First-principles data

With r²SCAN, we obtain for the recoil ejection of F from the surface of (100) surface of TiN, initially bare, where 5.6 N per nm² are each replaced by 3 F (F atom 2.81 Å below the topmost atom, with 3 F-Ti bonds to the surface, recoil along the outward surface normal, 0.71 nm² cell, 0 K) (remark: not checked against measurements) a vertical dissociation energy for removing a neutral fluorine atom at fixed geometry of 6.70 eV.

With RPBE on r2SCAN geometries, we obtain for the recoil ejection of AlO from the surface of initially bare Al(111), then modified (added O: 7.3 per nm²) (kick along the outward normal to the group AlO as a whole with ligands that it shared with its neighbours, which has 8 Al-Al, 1 Al-O and 2 O-Al bonds to the surface and whose Al lies 0.70 Å below the highest atom, 0.83 nm² cell at 0 K) (remark: the same calculation in r2SCAN missed its lab check on differences between elements' cohesive energies) a frozen-fragment dissociation energy for loss of neutral AlO of 6.58 eV.

With r2SCAN+rVV10 on r2SCAN geometries, we obtain for the recoil ejection of Hf from the surface of monoclinic HfO2 (-111) slab, initially bare and then modified by exchanging O for 2 Cl (3.1 per nm²) (Hf launched straight out along the surface normal, 4×Hf-O + 2×Hf-Cl bonds, 2.33 Å under the highest atom, A = 1.31 nm², T = 0 K) (remark: not checked against measurements) a vertical dissociation energy for removing a neutral hafnium atom at fixed geometry of 23.62 eV.

With PBEsol on r2SCAN geometries, we obtain for the recoil ejection of GeH from the surface of OH/H-terminated Si0.5Ge0.5(100), OH on dimer Si and H on dimer Ge, on alternate sides of the row (outward normal recoil direction for the entire GeH unit, held by 2 Ge-Ge and 1 Ge-Si bonds to the surface, Ge 2.09 Å below the uppermost atom, 1.22 nm² slab at 0 K) (remark: not checked against measurements) a frozen-fragment dissociation energy for loss of neutral GeH of 5.81 eV.

Calculations on the recoil ejection of SiH from the surface of H-terminated Si(100)-(2×1) (one H per dimer atom) (group recoil of SiH at polar 50° from the outward normal, random open azimuth, Si of the group 1.39 Å below the topmost atom with 3 bonds to surface Si atoms, 1.18 nm² slab cell, 0 K) with RPBE on r2SCAN geometries (remark: the same calculation in r2SCAN missed its lab check on differences between elements' cohesive energies) yield a frozen-fragment dissociation energy for loss of neutral SiH of 6.42 eV.

Calculations on the recoil ejection of H from the surface of pristine Mo(110) after an uptake of 28.6 H atoms nm⁻² (0.84 nm² slab at 0 K, outermost H launched along the outward normal, 1 bond to substrate Mo) with PBEsol on r2SCAN geometries (remark: the same calculation in r2SCAN missed its lab check on differences between elements' cohesive energies) yield a vertical dissociation energy for removing a neutral hydrogen atom at fixed geometry of 2.90 eV.

With RPBE on r2SCAN geometries, we obtain for the recoil ejection of Br from the surface of pristine Ge(100) in the p(2×2) buckled-dimer reconstruction after an uptake of 1.6 HBr nm⁻² (1.28 nm² slab at 0 K, outermost Br launched along the outward normal, 1 bond to substrate Ge) (remark: the same calculation in r2SCAN missed its lab check on differences between elements' cohesive energies) a vertical dissociation energy for removing a neutral bromine atom at fixed geometry of 2.95 eV.

Calculations on the recoil ejection of CuI from the surface of pristine Cu(111) after an uptake of 4.6 I atoms nm⁻² (kick along the outward normal to the group CuI as a whole with ligands that it shared with its neighbours, which has 9 Cu-Cu and 2 I-Cu bonds to the surface and whose Cu lies 2.22 Å below the highest atom, 0.66 nm² cell at 0 K) with PBEsol on r2SCAN geometries (remark: the same calculation in r2SCAN missed its lab check on differences between elements' cohesive energies) yield a frozen-fragment dissociation energy for loss of neutral CuI of 5.01 eV.